Computed values

Cu2ZnSiS4 (space group Pmn21), +0.75% biaxial strain in the (001) plane by DFT (r2SCAN) -> lowest zone-centre optic mode frequency (negative when imaginary) 65.39 cm-1, ε_∞ (isotropic average) 6.674, long-wavelength index of refraction (isotropic average) 2.583
NiRh2MgC (space group P4/mmm), (110)-plane biaxial strain: -1.6% by MACE-MPA-0 (machine-learned potential) -> lowest zone-centre optic mode frequency (negative when imaginary) 69.44 cm-1
scandium monotelluride (space group P63/mmc) by PET-OMat-S (machine-learned potential) -> lowest zone-centre optic mode frequency (negative when imaginary) 72.00 cm-1
MgRaPH (space group P3m1), (0001)-plane biaxial strain: +1% by r2SCAN+D3(BJ) -> lowest zone-centre optic mode frequency (negative when imaginary) 125.5 cm-1, ε_∞ (isotropic average) 6.736, long-wavelength index of refraction (isotropic average) 2.595, extraordinary minus ordinary refractive index -0.082
Cu2AlTi (space group P4/nmm) by MACE-MPA-0 (machine-learned potential) -> lowest zone-centre optic mode frequency (negative when imaginary) 83.36 cm-1
GaCuPdIr (space group F-43m), at 2.5 GPa by optB88-vdW -> lowest zone-centre optic mode frequency (negative when imaginary) 140.5 cm-1
InSbTe3 (space group R3m) by rVV10 -> lowest zone-centre optic mode frequency (negative when imaginary) 39.80 cm-1
CdScTlF6 (space group P312) by DFT (r2SCAN) -> lowest zone-centre optic mode frequency (negative when imaginary) 51.22 cm-1